SrCu$_{2}$SiS$_{4}$ in I$\bar{4}$2m, No. 121, +3.6% biaxial strain in the (001) plane by DFT-r2SCAN → energy relative to the unstrained cell 13.47 meV/atom, mean in-plane stress, positive in tension 3.178 GPa
Ba2Cu2Cd2S5 in C2/m, -2% uniaxial strain along [001] by r2SCAN+rVV10 → energy relative to the unstrained cell 2.183 meV/atom, uniaxial stress, positive in tension -1.582 GPa
ThTeF$_{2}$ in Pmmn, No. 59, -2.4% uniaxial strain along [001], other dimensions held by DFT-r2SCAN → energy relative to the unstrained cell 4.852 meV/atom, uniaxial stress, positive in tension -3.382 GPa
Rb4SSe in P4/mmm, -0.5% biaxial strain in the (001) plane by vdW-DF-cx → energy relative to the unstrained cell 0.248 meV/atom, mean in-plane stress, positive in tension -0.202 GPa
K3ZnF6 in P-1, +1.5% biaxial strain in the (001) plane by DFT-PBEsol → energy relative to the unstrained cell 0.536 meV/atom, mean in-plane stress, positive in tension 0.372 GPa
VPd3 in Pm-3m, +2.4% biaxial strain in the (111) plane, other dimensions held by MEAM (force field) (remark: not the ground state) → energy relative to the unstrained cell 23.57 meV/atom, mean in-plane stress, positive in tension 10.06 GPa
YSc$_{3}$In$_{2}$N$_{6}$ in P3m1, No. 156, +4.5% biaxial strain in the (10-10) plane, other dimensions held by DFT-PBEsol → energy relative to the unstrained cell 64.24 meV/atom, mean in-plane stress, positive in tension 16.96 GPa
RbHgScF$_{6}$ in P312, No. 149, +2.4% uniaxial strain along [11-20], other dimensions held by DFT-PBEsol → energy relative to the unstrained cell 1.926 meV/atom, uniaxial stress, positive in tension 1.337 GPa
CdZn$_{3}$Se$_{2}$Te$_{2}$ in Pm, No. 6, -3.6% biaxial strain in the (010) plane, other dimensions held by DFT-HSE06 (remark: doubtful: two programs disagree under PBEsol) → energy relative to the unstrained cell 28.91 meV/atom
CuPt-ordered GaAlAs2 in R3m, +1.5% biaxial strain in the (0001) plane by DFT-PBEsol → energy relative to the unstrained cell 4.666 meV/atom, mean in-plane stress, positive in tension 2.263 GPa
ilmenite-type NaMnCl$_{3}$, -1.5% biaxial strain in the (11-20) plane by SevenNet-l3i5 (machine-learned potential) → energy relative to the unstrained cell 1.521 meV/atom, mean in-plane stress, positive in tension -0.691 GPa
stannite-type SnHgCu$_2$Te$_4$, +1.5% shear strain between [110] and [001] by r2SCAN+D3(BJ) → energy relative to the unstrained cell 0.577 meV/atom, shear stress 0.416 GPa
zircon-type HfSiO$_{4}$, +1% biaxial strain in the (001) plane by DFT-PBEsol → energy relative to the unstrained cell 2.623 meV/atom, mean in-plane stress, positive in tension 3.822 GPa
palmierite-type Ba$_{3}$V$_{2}$O$_{8}$, -1.5% biaxial strain in the (0001) plane by PET-OMat-S (machine-learned potential) → energy relative to the unstrained cell 2.622 meV/atom, mean in-plane stress, positive in tension -1.704 GPa
MgB$_{2}$SeS$_{3}$ in Cm, No. 8, +1.5% biaxial strain in the (100) plane by DFT-PBEsol → energy relative to the unstrained cell 2.709 meV/atom, mean in-plane stress, positive in tension 1.631 GPa
Li$_{2}$MgGeTe$_{4}$ in I$\bar{4}$, No. 82, -1% biaxial strain in the (001) plane by DFT-PBEsol → energy relative to the unstrained cell 0.419 meV/atom, mean in-plane stress, positive in tension -0.223 GPa
Sr$_{4}$Sb$_{2}$O in I4mm, No. 107, +1.2% biaxial strain in the (001) plane by TM (remark: doubtful) → energy relative to the unstrained cell 2.653 meV/atom, mean in-plane stress, positive in tension 1.178 GPa
Cu$_{2}$HgGeS$_{2}$Te$_{2}$ in Fmm2, No. 42, +1.6% biaxial strain in the (010) plane by PET-OMat-S (machine-learned potential) → energy relative to the unstrained cell 3.694 meV/atom, mean in-plane stress, positive in tension 1.486 GPa
Bi$_2$SSb$_2$SeTe$_4$ in Cm, under uniaxial strain of +2% in the [001] direction, other dimensions fixed by optPBE-vdW → energy relative to the unstrained cell 2.520 meV/atom, uniaxial stress, positive in tension 1.220 GPa
Ba$_{2}$ScO$_{3}$ in Immm, No. 71, +0.75% uniaxial strain along [001] by MACE-MPA-0 (machine-learned potential) → energy relative to the unstrained cell 0.324 meV/atom, uniaxial stress, positive in tension 0.720 GPa
MgGeP2 in I-42d, +2% biaxial strain in the (100) plane by SevenNet-0 (machine-learned potential) → energy relative to the unstrained cell 3.730 meV/atom, mean in-plane stress, positive in tension 1.312 GPa
SrCaS$_{2}$ in R$\bar{3}$m, No. 166, +2% biaxial strain in the (10-10) plane by PET-MAD-S 1.6 (machine-learned potential) → energy relative to the unstrained cell 7.003 meV/atom, mean in-plane stress, positive in tension 2.137 GPa
Ba$_{5}$SSe$_{4}$ in Immm, No. 71, +1.6% uniaxial strain along [010] by DFT-PBEsol → energy relative to the unstrained cell 2.329 meV/atom, uniaxial stress, positive in tension 1.312 GPa
Mo3WO12 in P1, -1.5% biaxial strain in the (001) plane by DFT-PBEsol → energy relative to the unstrained cell 0.600 meV/atom, mean in-plane stress, positive in tension -0.661 GPa
Mo$_{2}$IrRh in P4/mmm, No. 123, +2.4% biaxial strain in the (001) plane by MACE-MPA-0 (machine-learned potential) → energy relative to the unstrained cell 27.94 meV/atom, mean in-plane stress, positive in tension 11.96 GPa
K2NiF4-type Ca2SiO4 in I4/mmm, +0.8% uniaxial strain along [110] by rigid-ion Morse (force field) → energy relative to the unstrained cell 0.553 meV/atom, uniaxial stress, positive in tension 1.969 GPa
ScCu$_{2}$GaO$_{4}$ in P$\bar{3}$m1, No. 164, +1.5% biaxial strain in the (0001) plane by DFT-PBEsol → energy relative to the unstrained cell 3.547 meV/atom, mean in-plane stress, positive in tension 3.439 GPa
LiSn$_{2}$I$_{5}$ in C2, No. 5, -1% uniaxial strain along [100] by DFT-PBEsol → energy relative to the unstrained cell 0.226 meV/atom, uniaxial stress, positive in tension -0.193 GPa
RbNa$_{2}$H$_{3}$ in Immm, No. 71, +0.75% uniaxial strain along [001] by DFT-PBEsol → energy relative to the unstrained cell 0.098 meV/atom, uniaxial stress, positive in tension 0.233 GPa
beta1-Cu3Al in Fm-3m, +1.5% uniaxial strain along [111] by EAM (force field) → energy relative to the unstrained cell 1.478 meV/atom, uniaxial stress, positive in tension 2.264 GPa
YLuV$_{2}$Se$_{8}$ in I$\bar{4}$, No. 82, +1.5% biaxial strain in the (001) plane, other dimensions held by DFT-PBEsol → energy relative to the unstrained cell 5.016 meV/atom, mean in-plane stress, positive in tension 2.175 GPa
BaCa$_{2}$SeO$_{6}$ in R$\bar{3}$, No. 148, +2% biaxial strain in the (0001) plane, other dimensions held by DFT-r2SCAN → energy relative to the unstrained cell 9.071 meV/atom, mean in-plane stress, positive in tension 4.831 GPa